Simulation summary

## zinc-blende GaP (F-43m), Rh on Ga's site, net spin 2 μB at charge 0 and 3 μB at charge -1, in a metastable form at charge 0
r²SCAN results
remark: such values missed their lab check
relaxation energy (charge 0, from the geometry of charge -1): 0.14 eV
Huang Rhys factor (charge 0, from the geometry of charge -1): 7.0
effective phonon energy (charge 0, along the 0/-1 configuration coordinate): 18 meV
relaxation energy (charge -1, from the geometry of charge 0): 0.15 eV
Huang Rhys factor (charge -1, from the geometry of charge 0): 7.2
effective phonon energy (charge -1, along the 0/-1 configuration coordinate): 19 meV

## cubic In2O3, Hf–vacancy complex (Hf_{In}–V_{O}), at the In site with 6 O neighbors (average distance 2.19 Å), spin moment 0 μB in the +3 charge state and 1 μB in the +2 charge state
HISS results
remark: the pair isn't bound at some charges; such values missed their lab check
relaxation energy (charge +3, from the geometry of charge +2): 0.97 eV
Huang Rhys factor (charge +3, from the geometry of charge +2): 35
effective phonon energy (charge +3, along the +3/+2 configuration coordinate): 23 meV
effective phonon energy (charge +2, along the +3/+2 configuration coordinate): 21 meV